DFT results

1. interstitial B beneath the Ni-terminated (100) surface of δ-Ni2Si, axes b < a < c, 1.9 B atoms/nm², most stable site up to 2.15 Å deep: rev-vdW-DF2 B height above the topmost atoms of the clean surface -1.71 Å, distance between B and the closest Ni atom 2.08 Å, distance between B and the closest Si atom 2.18 Å, Bader net atomic charge Q(B) -0.25 e